{"compound": "CsIn5S8", "space_group": "No. 12", "system": "Cl_S (site 3 of 4), Cl doping level: 12.5%", "method": "HSE06", "calculated widest gap near the Fermi level [eV]": 1.808, "calculated gap between filled and empty levels [eV]": 0.000}
{"compound": "fergusonite LuTaO4", "space_group": "No. 15", "system": "Ag_Lu, Ag doping level: 12.5%", "method": "DD-r2SCANH+SOC", "calculated widest gap near the Fermi level [eV]": 4.030, "calculated gap between filled and empty levels [eV]": 2.239}
{"compound": "AcOBr", "space_group": "P4/nmm", "method": "HSE06", "calculated widest gap near the Fermi level [eV]": 5.498, "calculated gap between filled and empty levels [eV]": 5.498}
{"compound": "Mg2SiO4", "space_group": "No. 164", "method": "HISS", "calculated widest gap near the Fermi level [eV]": 7.821, "calculated gap between filled and empty levels [eV]": 7.821, "measured": "Mg2SiO4 (forsterite, olivine, Pnma): band gap 8.8 eV (approximate)"}